First-principles data

r²SCAN run on monoclinic ZrO2 [P21/c], Cd on Zr's site, net spin 0 μB at charge 0 and 1 μB at charge -1 (remark: one charge is never the lowest (negative U); one vibration describes it poorly; from an extrapolated curve; such values missed their lab check) finished: dimensionless Huang–Rhys coupling constant S for the defect relaxing in charge state 0 from its charge -1 geometry = 43, dimensionless Huang–Rhys coupling constant S for the defect relaxing in charge state -1 from its charge 0 geometry = 150
HISS run on bixbyite indium(III) oxide, tellurium-for-oxygen substitution (TeO), net spin 1 μB at charge +3 and 0 μB at charge +2, in a metastable form at charge +3 (remark: it has rearranged away from the named sites; one charge is never the lowest (negative U); one vibration describes it poorly; such values missed their lab check) finished: dimensionless Huang–Rhys coupling constant S for the defect relaxing in charge state +3 from its charge +2 geometry = 58, accepting-mode phonon energy ħΩ for charge state +3, along the +3/+2 configuration coordinate = 15 meV, dimensionless Huang–Rhys coupling constant S for the defect relaxing in charge state +2 from its charge +3 geometry = 87, accepting-mode phonon energy ħΩ for charge state +2, along the +3/+2 configuration coordinate = 12 meV, emission bandwidth at 0 K for electron capture by a center of charge +3 = 0.35 eV